uncovered Cu(111) compared with a SiOCH surrogate, methylated amorphous SiO2 carrying 2.8 Si-bound CH3 and 1.4 OH per nm², initial uptake of isopropoxodimethylaluminium with no inhibitor, gas-phase precursor at a pressure of 10 Pa / transition-state theory on optB88-vdW//r2SCAN+rVV10 (no better than guessing on published processes) (remark: r2SCAN+rVV10 missed its lab check on sticking probabilities; first steps on ideal surfaces, not a film's selectivity; one patch of a glass that a learned potential made; the limits are for a further step that takes 1 s or no time; the slab may have a lower form; this approach missed its lab check on selectivity; uptake on Cu(111) may be too high; uptake on SiOCH may be too high) / lower limit of log_10[R_uptake(Cu(111))/R_uptake(SiOCH)] at 350 °C -1.3 / upper bound for the uptake rate on Cu(111) relative to that on SiOCH, as log10, at 350 °C -0.2